Within RPA@r2SCAN, VCr (space group Pm3̄m, no. 221) is found to have an enthalpy of mixing ΔH_mix with respect to pure Im3̄m vanadium and Im3̄m chromium of -61.91 meV per atom.

Within LDA (VWN), V3Cr (space group Fm-3m) (remark: doubtful: it includes the strain energy of another functional's geometry) is found to have an enthalpy of mixing ΔH_mix with respect to pure Im3̄m vanadium and Im3̄m chromium of -40.07 meV per atom.